DFT results

Calculations on an O atom (bonded to 1 In, 2 Ga and 1 Zn; 3.28 Å from the defect) at interstitial H (charge +1; as a hydroxyl; nearest metals Ga at 2.4 Å, In at 2.5 Å, In at 2.7 Å, In at 2.9 Å and In at 3.0 Å) in am-InGaZnO₄ with LAK on r2SCAN geometries (remark: such values missed their lab check; a learned potential made the glass; the sign means little, as η is near 1) yield a nuclear quadrupole coupling constant C_Q of ¹⁷O of 2.20 MHz.